Calculated properties

When rock-salt BrK [Fm3̄m] is calculated with HSE06 with spin-orbit coupling, the valley splitting energy at the top of the valence band with the HSE06 hybrid functional is 0.000 meV and the HSE06 lowest direct band gap minus fundamental band gap, both including spin–orbit coupling is 0.00 eV.